Computed values

Compound; Method; Remark; Result
vacancy of Se beside a vacancy of Se across the layer in free-standing monolayer GeSe (puckered); rev-vdW-DF2; "the same atoms are lower as another defect; an unsure charge correction; such values missed their lab check"; "E(−2/−1) - E_VBM 1.30 eV; E_CBM - E(−2/−1) -0.12 eV; absolute (-1/-2) transition level (vacuum level = 0) -3.41 eV"
W adatom on free-standing monolayer 2H-MoS2; HSE06; "the same atoms are lower as another defect; such values missed their lab check"; "E(−1/0) - E_VBM 1.98 eV; E_CBM - E(−1/0) 0.24 eV; absolute (0/-1) transition level (vacuum level = 0) -4.39 eV"